Computed values

Compound & Case & Method & Remark & Result \\
\hline
two-atom system of uncharged K and Ir in free space & lowest state found, V(r)/(Z_1Z_2e²/4πε_0r) & scalar-relativistic r2SCAN & not checked against measurements & φ(r = 0.7 Å) 0.0213; φ(r = 0.8 Å) 0.0144; φ(r = 0.9 Å) 0.00970 \\
an isolated pair of neutral Xe and Ba atoms & lowest electronic state found, the interaction energy over the bare nuclei's repulsion & scalar-relativistic r2SCAN & not checked against measurements & φ(r = 3.75 Å) 1.15e-05; φ(r = 4 Å) 8.76e-06; φ(r = 4.4 Å) 5.94e-06 \\
an isolated pair of neutral C and Rh atoms & lowest electronic state found, the interaction energy over the bare nuclei's repulsion & scalar-relativistic r2SCAN & not checked against measurements & φ(r = 1 Å) 0.00634; φ(r = 1.1 Å) 0.00296; φ(r = 1.2 Å) 0.000720; φ(r = 1.3 Å) -0.000752; φ(r = 1.4 Å) -0.00169 \\
an isolated pair of neutral Kr and Ta atoms & lowest electronic state found, the interaction energy over the bare nuclei's repulsion & scalar-relativistic r2SCAN & not checked against measurements & φ(r = 0.8 Å) 0.0115; φ(r = 0.9 Å) 0.00810; φ(r = 1 Å) 0.00577 \\
two-atom system of uncharged V and W in free space & lowest state found, V(r)/(Z_1Z_2e²/4πε_0r) & scalar-relativistic r2SCAN & not checked against measurements; r2SCAN's free V atom has a configuration that isn't the lowest in CCSD(T); lacks spin-orbit coupling, which matters here & φ(r = 1 Å) 0.00494; φ(r = 1.1 Å) 0.00314; φ(r = 1.2 Å) 0.00192; φ(r = 1.3 Å) 0.00110; φ(r = 1.4 Å) 0.000555; φ(r = 1.5 Å) 0.000219 \\
two-atom system of uncharged Cu and Ag in free space & lowest state found, V(r)/(Z_1Z_2e²/4πε_0r) & scalar-relativistic r2SCAN & not checked against measurements & φ(r = 0.3 Å) 0.131; φ(r = 0.35 Å) 0.103; φ(r = 0.4 Å) 0.0814; φ(r = 0.45 Å) 0.0660; φ(r = 0.5 Å) 0.0531; φ(r = 0.6 Å) 0.0332 \\
an isolated pair of neutral Al and Sn atoms & lowest electronic state found, the interaction energy over the bare nuclei's repulsion & scalar-relativistic r2SCAN & not checked against measurements & φ(r = 2 Å) 7.59e-05; φ(r = 2.2 Å) -0.000314; φ(r = 2.4 Å) -0.000549 \\
two-atom system of uncharged Be and Mo in free space & lowest state found, V(r)/(Z_1Z_2e²/4πε_0r) & scalar-relativistic r2SCAN & not checked against measurements & φ(r = 0.35 Å) 0.148; φ(r = 0.4 Å) 0.119; φ(r = 0.45 Å) 0.0969; φ(r = 0.5 Å) 0.0795; φ(r = 0.6 Å) 0.0553; φ(r = 0.7 Å) 0.0393 \\